Computed values

- MnRhCu2 (P4/mmm): r2SCAN meta-GGA absorption of a small sphere in water (400 to 700 nm) 12 μm²/μm³, absorption of a small sphere in water (700 to 1350 nm) 4.1 μm²/μm³
- Sc$_{3}$Mo (Pnma, orthorhombic): r2SCAN meta-GGA absorption of a small sphere in water (400 to 700 nm) 13 μm²/μm³, absorption of a small sphere in water (700 to 1350 nm) 3.6 μm²/μm³
- Sc2TiPt9 (P4/mmm): r2SCAN meta-GGA absorption of a small sphere in water (400 to 700 nm) 7.3 μm²/μm³, absorption of a small sphere in water (700 to 1350 nm) 2.9 μm²/μm³
- Cu$_{2}$O (Imma, orthorhombic): r2SCAN meta-GGA absorption of a small sphere in water (400 to 700 nm) 9.2 μm²/μm³, absorption of a small sphere in water (700 to 1350 nm) 2.6 μm²/μm³